DFT results

Formula  Space group  System  Theory  Remark  Result
F1 O4 P1 Zr1  No. 15  vacancy on the fluorine sublattice (V_F)  r2SCAN with HSE06 band edges  further charges may be stable  emission FWHM at 300 K for hole capture in charge state 0 0.87 eV
Al6 Tc1  No. 63  (001) facet, terminated by a half layer of Al over TcAl₂  r²SCAN  -  work function φ 4.58 eV